Computed values

vdW-DF predicts that Nb3B4 (Immm) (+1.6% (010) biaxial strain) has a density of electronic states g(E) within roughly 0.2 eV on either side of the Fermi level of 0.301 states/eV per atom.

DFT (PBEsol) gives MgIr2Sn2 (Pmmn) a mean atomic volume of 19 Å³ per atom.